Computed values

| Formula | Symmetry | System | Functional | Remark | Result |
|---|---|---|---|---|---|
| LiBaInCl₆ | P312 | neutral oxygen at an interstitial site (Oᵢ), pure-element reservoirs, 27-atom supercell | r2SCAN+D3(BJ)-ATM | - | energy of formation 0.77 eV |
| WAs | Cmcm | - | rVV10 | doubtful: it includes the strain energy of another functional's geometry | ΔHf 0.37 eV/atom |
| WSn₃S₅Se₃ | Cm | neutral antisite tungsten on the tin sublattice (W_Sn) (next to 5 S and 1 Se), pure-element reservoirs, 24-atom supercell | DFT-r2SCAN | - | energy of formation -0.63 eV |
| TiV₂Mn | Immm | neutral antisite vanadium on the manganese sublattice, 36-atom simulation cell | HISS | - | density of states within about 0.4 eV of the Fermi energy 0.682 states/eV per atom |
| SrLaF₅ | C2/c | - | AM05 | - | calculated E_gap 6.68 eV |
| TaMo₃Se₇Te | Cm | neutral missing molybdenum atom (v_Mo) (next to 6 Se), 24-atom simulation cell | rev-vdW-DF2 | - | density of states within about 0.4 eV of the Fermi energy 0.324 states/eV per atom |
| MgNiSi(100) slab | P4/nmm | slab thickness = 5.8 Å | DFT-HSE06 | doubtful | density of states within about 0.2 eV of the Fermi energy 0.335 states/eV per atom |
| Na₄MgZnCl₄Br₄ | Immm | - | DFT-PBEsol | - | average volume per atom 25.3 Å^3/atom |
| Hf₂TaS₂Se₄ | P3m1 | neutral antisite tantalum on the hafnium sublattice (Ta_Hf) (next to 3 S and 3 Se), 36-atom simulation cell | r2SCAN+D3(BJ) | - | mean radial displacement of the defect's first coordination shell (positive outward) -0.046 Å; maximum host-atom displacement Δr_max 0.067 Å |
| BaSbGaS₄ | P2₁/m | neutral missing sulfur atom (v_S) (site 3 of 3), 28-atom simulation cell | DFT-HSE06 | - | calculated largest energy gap near the Fermi level 2.514 eV; calculated highest occupied to lowest unoccupied eigenvalue gap 2.514 eV |
| In₈P₄As₃Sb | Cm | tin-for-indium substitution (Sn_In) (site 7 of 8), 1/16 substitution | DFT-r2SCAN | - | unit-cell parameter a 28.08 Å; b-axis lattice constant 4.333 Å; unit-cell edge length c 7.420 Å; average of the 4 shortest interatomic distances from the doping site 2.686 Å; atomic volume change ΔΩ/Ω0 0.853 % |
| WTe2 | P-6m2 | sheet, 1 layer | LDA+SOC | - | IP 4.73 eV |
| SrAgIn₂ | Cmcm | neutral antisite silver on the indium sublattice (Ag_In), pure-element reservoirs, 32-atom supercell | DFT-HSE06 | doubtful: it includes the strain energy of another functional's geometry | energy of formation 0.45 eV |
| Sr2Au2PAs | P-6m2 | (11-20) surface, 4.4 Å film | sX-LDA | doubtful: it includes the strain energy of another functional's geometry | E_surf 0.87 J/m² |
| Ti₂NbCo₃(001) slab | Imma | slab thickness = 17.6 Å | PET-OMat-S (machine-learned potential) | - | E_surf 2.07 J/m² |
| Ta4V2C3 | P3m1 | neutral O interstitial, 36-atom cell | DFT (LDA) | - | density of states within about 0.4 eV of the Fermi energy 0.469 states/eV per atom |
| YPtSi₂ | P2₁/m | neutral missing silicon atom (v_Si) (4-fold site), pure-element reservoirs, 32-atom supercell | DFT-PBEsol | - | energy of formation 1.72 eV |
| WC-type MoC | - | platinum-for-molybdenum substitution (Pt_Mo), 1/18 substitution | SCAN+rVV10 | doubtful: it includes the strain energy of another functional's geometry | substitution energy 2.77 eV |
| RuPdP | F-43m | Au substituting for Pd, 1 in 8 | LAK | doubtful: it includes the strain energy of another functional's geometry | substitution energy 1.42 eV |
| Nb₄Ir₅ | I4/mmm | - | DFT-HSE06 | - | average volume per atom 15.6 Å^3/atom |
| SrMg₅P₄ | P3̄m1 | - | MACE-MPA-0 (machine-learned potential) | - | elastic stiffness constant C44 28.35 GPa; Poisson's ratio (Hill) 0.322; longitudinal sound speed in the polycrystalline material 6.001 km s⁻¹; vt (polycrystal) 3.078 km s⁻¹; Debye characteristic temperature from elastic data 370.1 K |
| In₃Ga₂P₅(100) slab | C2 | slab thickness = 9.0 Å | DFT (LDA) | doubtful: it includes the strain energy of another functional's geometry | E_surf 1.22 J/m² |
| IrCoGa₂(110) slab | P4/mmm | slab thickness = 4.2 Å | DFT (LDA) | - | magnetic moment per atom 0.30 Bohr magnetons per atom |
| Ti₃Mo₂Ni | P4/mmm | zirconium-for-titanium substitution (Zr_Ti) (14-fold site), 8.33% Zr doping | HISS | - | density of states within about 0.4 eV of the Fermi energy 0.811 states/eV per atom |